First-principles data

- amorphous-phase InGaZnO4, O atom (neighbours Ga at 1.82 Å (which has 4 O), Zn at 1.98 Å (5 O), In at 2.26 Å (6 O), Zn at 2.29 Å (4 O); 3.9 Å from the defect) at interstitial H (charge -1; as H on metal; nearest metals Ga at 1.6 Å, Zn at 1.8 Å, Zn at 2.9 Å, Ga at 3.1 Å and Zn at 3.5 Å): r²SCAN (remark: such values missed their lab check; a learned potential made the glass; usually not the lowest form at this charge; includes a lasting rearrangement of the glass; the sign means little, as η is near 1) ¹⁷O NMR quadrupolar coupling parameter C_Q -3.35 MHz, asymmetry parameter η of the electric field gradient tensor 0.91